With r2SCAN+rVV10, we obtain for monoclinic Re$_2$Bi$_4$O$_{13}$ in #4 an energy of formation of -1.6 eV/atom.
Calculations on trigonal GaCu$_2$Sr$_2$ in #164 with anisotropic Eliashberg theory in r2SCAN yield a superconducting temperature by anisotropic Eliashberg theory in r2SCAN of 0.0 K.
Calculations on cubic PdNaCsBr$_6$ in #216 (ISPIN = 1) with r2SCAN+rVV10 yield a volume of 34 Å³/atom.
With DFT (r2SCAN), we obtain for hexagonal Ta$_4$SrO$_{11}$ in #182 (remark: without LO-TO splitting) a top optical phonon of 904 cm-1.
With r2SCAN+rVV10, we obtain for NaSrBi in P63/mmc a net moment of 0.0 μB/atom.
With DFT (PBEsol), we obtain for rhombohedral SnLiSb in #160 a mean linear thermal expansion at 300 K in the full quasi-harmonic approximation by PBEsol of 35.7 10⁻⁶/K, a share of the other modes' expansion at 300 K that stiffening modes cancel, by PBEsol of 6 % and an adiabatic warming under pressure at 300 K by PBEsol of 16.2 K/GPa.
With r2SCAN+rVV10, we obtain for La2PCl in R-3m a density of 5.36 g/cm³, a cohesive energy of 5.34 eV/atom and a states at Fermi level of 0.456 per eV per atom.
With HSE06 (with r2SCAN's spin-orbit coupling added), we obtain for AlWO4 in C2/m (gap: HSE06, wavelength: 589, thickness: 500) a computed band gap with spin-orbit coupling of 2.33 eV and a computed excess of the least direct gap over the band gap with spin-orbit coupling of 0.04 eV.